Simulation summary

Within PBEsol, the (100) surface of Ni3AuIn2 [I4mm] (7.8 Å film) is found to have an average nearest-neighbor distance of 2.521 Å, a vertical distance between the film's topmost and bottommost nuclei of 6.740 Å and a shortest nearest-neighbor distance of 2.337 Å. an ordered Ga0.2Al0.8As0.6Sb0.4(11-20) slab [R3m, #160] (slab thickness = 8.3 Å) was studied in PBEsol, where its average nearest-neighbor distance equals 2.507 Å, its vertical distance between the film's topmost and bottommost nuclei equals 7.316 Å and its shortest nearest-neighbor distance equals 2.427 Å. Within LDA, a (010) slab of TiVO4 (titanium vanadium oxide) [Cmmm, #65] (slab thickness = 12.9 Å) is found to have an average nearest-neighbor distance of 1.849 Å, a vertical distance between the film's topmost and bottommost nuclei of 12.19 Å and a shortest nearest-neighbor distance of 1.759 Å. A (100) slab of HfTiN (hafnium titanium nitride) [Cmmm, #65] (slab thickness = 10.4 Å) was studied in PBEsol, where its average nearest-neighbor distance equals 2.107 Å, its vertical distance between the film's topmost and bottommost nuclei equals 9.438 Å and its shortest nearest-neighbor distance equals 2.001 Å. a TiOF(0001) slab [R-3m, #166] (slab thickness = 17.3 Å) was studied in PBEsol, where its average nearest-neighbor distance equals 2.087 Å, its vertical distance between the film's topmost and bottommost nuclei equals 16.12 Å and its shortest nearest-neighbor distance equals 1.990 Å. The (100) surface of InGaSTe [Pmn21] (8.2 Å film) was studied in PBEsol, where its average nearest-neighbor distance equals 2.580 Å, its vertical distance between the film's topmost and bottommost nuclei equals 7.545 Å and its shortest nearest-neighbor distance equals 2.492 Å. Within PBE, a PtPdGeSi(010) slab [Pmc21, #26] (slab thickness = 6.2 Å) is found to have an average nearest-neighbor distance of 2.406 Å, a vertical distance between the film's topmost and bottommost nuclei of 4.815 Å and a shortest nearest-neighbor distance of 2.340 Å. Within r²SCAN, a PbCdSSe(11-20) slab [R3m, #160] (slab thickness = 6.1 Å) is found to have an average nearest-neighbor distance of 2.579 Å, a vertical distance between the film's topmost and bottommost nuclei of 5.285 Å and a shortest nearest-neighbor distance of 2.480 Å.